| Compound | Symmetry | System | Theory | Remark | Result | lab value |
|---|---|---|---|---|---|---|
| TiSnS4 | P2/m | - | MACE-MPA-0 (machine-learned potential) | doubtful: it includes the strain energy of another functional's geometry | formation energy -0.77 eV/atom | - |
| Sc4YN5 | C2/m | neutral vacant Sc site (Va(Sc)) (site 2 of 2), 50-site supercell | DFT-r2SCAN | - | mean outward shift of the defect site's first shell of neighbours 0.175 Å; largest shift of a host atom 0.220 Å | - |
| tungsten sulfoselenide | C2/m | sheet, 2-layer | DFT (LDA) | - | ionization energy 5.29 eV | - |
| NbWMo | Fmm2 | - | DFT-PBEsol | - | lattice constant a 3.177 Å; lattice constant b 4.510 Å; lattice constant c 13.47 Å; density 12.83 g/cm³; mean distance to the nearest neighbour 2.714 Å; shortest distance between two atoms 2.692 Å | - |
| GaAl2P2N(1 0 0) slab | Imm2 | d_slab = 9.0 Å | PBE0@PBE | - | electron affinity 3.74 eV | - |
| ordered Ga0.25Al0.75P0.25Sb0.5As0.25 | Pm | - | DFT-r2SCAN | - | hole mass (harmonic mean over directions) 0.258 m_e; energy of mixing from GaAl3PAs3 and GaAl3PSb3 in the Pm structure 5.234 meV/atom | - |
| CoNiGeSi | P21 | (100) surface, 13.5 Å film | DFT (LDA) | - | computed band gap 0.00 eV | - |
| anatase hafnium oxide | - | substitutional Pd on the Hf site (Pd(Hf)), (001)-oriented, in-plane biaxial strain of -0.5%, 1 of 10 sites doped | PBE0@PBE | doubtful | computed widest gap near the Fermi level 4.330 eV | undoped HfO2 (monoclinic, P21/c): band gap = 5.7 eV |
| In2AlP3(0 1 0) slab | Cc | d_slab = 6.1 Å | DFT (LDA) | - | computed smallest direct gap 0.767 eV | - |
| In4Al2As5Sb | Cm | neutral In-on-Al antisite defect (In(Al)) (next to 4 As), 36 atoms per supercell, pure elements as reference | PET-OMat-S+D3(BJ) (machine-learned potential) | - | formation energy 0.42 eV | - |
| ordered SnS1.5Se0.5 | - | sheet | r²SCAN+D3(BJ) | - | computed band gap 1.27 eV | - |
| Hf2Nb4C5 | C2 | - | DFT (LDA) | doubtful: it includes the strain energy of another functional's geometry | formation energy -0.80 eV/atom | - |
| CaCu2O2 | I4_1/amd | - | TPSS | doubtful: it includes the strain energy of another functional's geometry | formation energy -1.38 eV/atom | - |
| m-zirconia(0 1 0) slab | - | d_slab = 10.5 Å | DFT (LDA) | doubtful: it includes the strain energy of another functional's geometry | surface energy 2.62 J/m2 | ZrO2 (monoclinic, P21/c): mean surface energy = 2.9 J/m² (surface enthalpy, hydrated surface, averaged over facets, calorimetry on nanoparticles) |
| zinc-blende BP | F-43m | (110) surface, 12.8 Å film | DFT (LDA) | - | ionization energy 5.66 eV | - |
| gallium fluoride | R-3c | - | GW (G₀W₀@PBE) | - | computed band gap 8.51 eV | band gap = 9.8 eV |
| RuCoSi2(1 0 0) slab | P2_1 | d_slab = 4.6 Å | DFT-PBE | - | density of states within about 0.2 eV of the Fermi level 0.895 states/eV per atom; spin polarisation near the Fermi level -23.54 %; largest spin moment on one atom 0.331 μB | - |
| Pt3Ni5Si8 | Cm | neutral vacant Ni site (Va(Ni)) (site 4 of 4), 32-site supercell | DFT (LDA) | - | density of states within about 0.4 eV of the Fermi level 0.301 states/eV per atom | - |
| niobium carbide(11-20) slab | P6_3/mmc | d_slab = 7.8 Å | DFT-r2SCAN | doubtful: it includes the strain energy of another functional's geometry | surface energy 3.23 J/m2 | NbC (Fm-3m): mean surface energy = 2.35 J/m² |
| CuCrS2 | R3m | (11-20) surface, 5.3 Å film | DFT-PBE | - | work function 5.03 eV | - |
| ferroelectric lithium tantalate(11-20) slab | - | d_slab = 7.7 Å | PW91 | - | electron affinity 4.11 eV | - |
| Cs2HF(11-20) slab | R-3m | d_slab = 6.5 Å | HSE06@PBE | - | computed smallest direct gap 3.139 eV | - |
| ordered Si0.5Ge0.5 | P3m1 | substitutional C on the Ge site (C(Ge)) (site 3 of 6), substitution level 1/18 | PET-OMat-S (machine-learned potential) | - | substitution energy 1.29 eV | - |
| Ga6As5Sb | P1 | neutral As self-interstitial (As(i)), 24-site supercell | DFT-PBEsol | - | computed gap between filled and empty levels 0.000 eV | - |